| Crystal | Symmetry | Case | Theory | Surface formation energy [J/m^2] |
|---|---|---|---|---|
| PdAuAgIn | I-4m2 | (100) surface, 6.2 Å film | r2SCAN meta-GGA | 1.03 |